Simulation summary

* LiPd3In (Pm-3m): r2SCAN formation energy -0.10 eV/atom
* Au<sub>2</sub>Cd (Immm): PBEsol formation energy -0.15 eV/atom
* KAuPo (P4/nmm): r2SCAN+rVV10 formation energy -0.44 eV/atom
* NaCu5S3 (P6322): r2SCAN formation energy -0.45 eV/atom